DFT results

Calculations on F diffusion along the Σ3 (110) twist grain boundary in bcc Mo with r²SCAN (remark: this method missed its lab check) yield a segregation energy relative to the most stable site in bulk Mo (negative = favourable) of -0.83 eV.